HSE06-D3(BJ)//r2SCAN+rVV10 with a ωB97M-V cluster correction run on Si0.5Ge0.5(100)-(2×1):H (one H per dimer atom), etch step (*Ge)(*Si)(*SiH)Ge(OH) + H2O(g) → (*Si)(*SiH)Ge(OH)2 + *GeH (H2O breaking the Ge-Ge back bond), at the reacting Ge, whose initial neighbours O, Si, Si and Ge sit at 1.81, 2.40, 2.47 and 2.45 Å, with cleavage of the 2.45 Å bond, lateral cell area 1.22 nm² (remark: not checked against measurements; one random arrangement of the alloy) finished: binding energy of the reactant to the surface (negative if bound) = -0.48 eV, reaction energy ΔEr (product relative to isolated reactants) = 0.55 eV
ωB97X-D3(BJ) run on proton-transfer transition state of the gas-phase ligand exchange NbCl5 + CH3C(O)OH → Nb(CH3C(O)O)Cl4 + HCl, on the singlet surface finished: r_H–Cl (forming bond) = 1.29 Å, BO_Mayer(H–Cl) of the forming bond = 0.94